Simulation summary

Formula  Case  Method  Remark  Depth of the incident particle at 58.6 fs [Å]  Depth of the incident particle at 84.7 fs [Å]  Depth of the incident particle at 108.1 fs [Å]  Depth of the incident particle at 142 fs [Å]  Depth of the incident particle at 198.2 fs [Å]  Depth of the incident particle at 223.9 fs [Å]
F-modified Si(100) (13.5 F nm⁻² added to the bare p(2×2) buckled-dimer reconstruction)  one impact of a neutral 5 eV F atom, along the normal, aimed 0.1 Å from the highest Si atom, closest distance of the line 1.30 Å to F 0.8 Å above the top and 1.50 Å to F 0.6 Å above the top, with the slab at 0 K, depths taken from the host's highest atom, positive beneath, negative above  r²SCAN molecular dynamics  one trajectory, not a mean  -2.01  -1.84  -1.65  -1.57  -1.05  -0.55